crystal; symmetry; system; functional; remark; result
InTe; -; neutral In vacancy in a sheet, 36-atom cell; HISS; -; "calculated largest energy gap near the Fermi level 1.408 eV; total spin magnetic moment of the cell 1 Bohr magnetons; largest atomic spin magnetic moment 0.086 Bohr magnetons"
BaTaNO2; Imma, #74; -; hybrid DFT (HSE06); -; formation energy from the elements -2.50 eV atom⁻¹
Ti-Rh-Cu-Sn compound TiRhCuSn; F-43m, #216; -; PET-OMat-S (machine-learned potential); -; volume 15.7 Å3/atom
LaScPt2Ge2; P-3m1; (10-10) surface, 11.3 Å film; vdW-DF-C09; -; density of states within about 0.2 eV of the Fermi energy 0.625 states/eV per atom
Ba-Cu-Sn compound BaCuSn2; Cmcm, #63; (001) slab, 6.9 Å film; DFT (PBEsol); -; surface energy 0.83 J/m²
tantalum cobalt germanide (TaCo6Ge6); P6/mmm, #191; (10-11) slab, 11.2 Å film; HISS; -; calculated bandgap 0.00 eV
Nb-Pd compound NbPd2; Immm, #71; (010) slab, 7.8 Å film; hybrid DFT (HSE06); -; density of states within about 0.2 eV of the Fermi energy 0.597 states/eV per atom
Ba-Ir compound BaIr; R-3m, #166; (11-20) slab, 4.4 Å film; PET-OMat-S (machine-learned potential); -; surface energy 0.63 J/m²
Rb2KOCl; Cmcm; (110) surface, 11.8 Å film; optPBE-vdW; -; EA 1.84 eV
CdHg2SeTe2; Cmc21, #36; (010) slab, 11.7 Å film; DFT (PBEsol); -; EA 4.51 eV
manganese gallium boride (MnGaB); Cmmm, #65; (110) slab, 5.5 Å film; HSEsol; doubtful: the cells may be in different spin or electronic states, so their differences needn't come from the stated change; "density of states within about 0.2 eV of the Fermi energy 0.114 states/eV per atom; spin polarisation of the electronic states near the Fermi level -19.83 %"
magnesium cadmium zinc telluride (MgCdZn3Te5); -; film with its surfaces parallel to the (010) planes, about 9 Å thick (on the ordered crystal's own axes), with O for the outermost Te; HISS; -; calculated direct band gap 2.390 eV
potassium thallium telluride (KTlTe5); Cm, #8; Si_Tl, 1 in 4; BEEF-vdW; -; ΔE_sub 1.74 eV
Sc6PtP2Se3; P-1, #2; V_Se^{0} (site 2 of 2), 36-atom cell, from the pure elements; MACE-MPA-0 (machine-learned potential); -; defect formation energy 3.75 eV
lead cadmium zinc selenide (PbCdZn2Se4); I-4, #82; (100) slab, 12.2 Å film; DFT (r2SCAN); doubtful: the cells may differ in a second way, such as a distortion that only some of them made, so their differences needn't come from the stated change; EA 4.35 eV
Mn-Pt compound Mn3Pt; Pm-3m, #221; (311) slab, 6.5 Å film; hybrid DFT (HSE06); doubtful: the result may owe much to the strain of another method's geometry; net magnetization 3.25 μ_B/atom
Sc-Ni-Ag compound Sc5NiAg4; -; film with its surfaces parallel to the (110) planes, about 9 Å thick (on the ordered crystal's own axes); BEEF-vdW; -; workfunction 3.63 eV
Cr-Pd-Au compound CrPd2Au6; C2/m, #12; (010) slab, 4.0 Å film; PET-OMat-S (machine-learned potential); not the ground state; surface energy 1.14 J/m²
AgCu4Sn; F-43m; Ge substituting for Sn, 1 in 4; DFT (PBEsol); -; ΔE_sub 0.65 eV
Fe-Co compound FeCo7; Fm-3m, #225; Fe_Co^{0} (next to 12 Co), 32-atom cell; DFT (PBEsol); -; "density of states within about 0.4 eV of the Fermi energy 1.140 states/eV per atom; spin polarisation of the electronic states near the Fermi level -45.11 %; total spin magnetic moment of the cell 56.28 Bohr magnetons; largest atomic spin magnetic moment 2.612 Bohr magnetons"
La3GeS2; Immm, #71; (010) slab, 8.9 Å film; DFT (r2SCAN); -; surface energy 0.68 J/m²
TiTaW; P3m1; (11-20) surface, 9.0 Å film; hybrid DFT (HSE06); doubtful: it includes the strain energy of another functional's geometry; surface energy 2.68 J/m²
Ti-Nb-Mn-Ru compound TiNbMnRu; -; film with its surfaces parallel to the (110) planes, about 9 Å thick, with Re for the outermost Mn; rev-vdW-DF2; -; density of states within about 0.2 eV of the Fermi energy 0.809 states/eV per atom
Ga2SiTe; I-42d; -; DFT (r2SCAN); -; "ρ_calc 4.749 g/cm³; average nearest-neighbour interatomic distance 2.485 Å; unit-cell parameter a 5.908 Å; c-axis length 11.83 Å; mean separation ⟨d⟩ between silicon and its 4 closest neighbors 2.400 Å"
Fe-Pt compound Fe2Pt; -; film with its surfaces parallel to the (001) planes, about 11 Å thick, with Co for the outermost Fe; hybrid DFT (HSE06); doubtful; workfunction 4.60 eV
Cd2Hg3STe4; Cm; neutral Te vacancy (site 4 of 4), 30-atom cell, from the pure elements; DFT (r2SCAN); -; defect formation energy 1.11 eV
La2Pd3AuAs4; C222; Y substituting for La, 1 in 6; hybrid DFT (HSE06); -; ΔE_sub 0.91 eV
Cr-Fe-Al compound CrFe2Al; P4/mmm, #123; (110) slab, 3.9 Å film; r²SCAN+SOC; doubtful; "density of states within about 0.2 eV of the Fermi energy 0.754 states/eV per atom; largest atomic spin magnetic moment 2.637 Bohr magnetons; maximum magnitude of the site-projected orbital moment 0.049 Bohr magnetons"
2H-NbTe2; P63/mmc; neutral Nb vacancy, 24-atom cell, Te-rich; HSE06+D3(BJ); doubtful: it includes the strain energy of another functional's geometry; defect formation energy 1.55 eV
Ag-In compound Ag13In3; Amm2, #38; Sn_In (next to 11 Ag and 1 In), 1 in 6; hybrid DFT (HSE06); -; ΔE_sub 0.30 eV
WMo2Si6; Fmmm; (001) surface, 6.8 Å film; r²SCAN+SOC; -; density of states within about 0.2 eV of the Fermi energy 0.549 states/eV per atom
V-Ni-Ga compound V4NiGa; Cmmm, #65; (100) slab, 5.9 Å film; DFT (LDA); -; density of states within about 0.2 eV of the Fermi energy 1.143 states/eV per atom